bismuth telluride bromide (BiTeBr) (#62) by r²SCAN+rVV10 => crystallographic density Dx 6.87 g/cm3, ΔE vs. competing phases 28 meV/atom, cohesive energy (E_coh) 2.70 eV atom⁻¹; vs experiment: BiTeBr (P3m1): density = 6.65 g/cm³ (experimental density)
hexagonal potassium hexafluorochromate(IV) by r²SCAN+rVV10 => crystallographic density Dx 3.23 g/cm3, ΔE vs. competing phases 8 meV/atom, cohesive energy (E_coh) 4.27 eV atom⁻¹